Simulation summary

When tetragonal In<sub>5</sub>MgZr<sub>4</sub> (No. 123) is calculated with DFT-HSE06, the density of states within about 0.2 eV of the Fermi energy is 0.437 states/eV per atom.
We ran DFT (LDA) on WNiP (P-62m) and found that its density of states within about 0.2 eV of the Fermi energy is 0.700 states/eV per atom.
We ran DFT (LDA) on monoclinic AgPd<sub>5</sub> (No. 12) ((001)-plane biaxial strain: +2%, cell clamped out of plane) and found that its density of states within about 0.2 eV of the Fermi energy is 1.720 states/eV per atom, its strain energy is 15.89 meV/atom and its average in-plane normal stress (+ tensile, − compressive) is 8.334 GPa.
We ran MS-PBEl on D022 TaPd3 (I4/mmm) (+0.5% biaxial strain in the (110) plane) and found that its density of states within about 0.2 eV of the Fermi energy is 0.343 states/eV per atom and its average v<sub>F</sub> is 5.424 10⁵ m/s.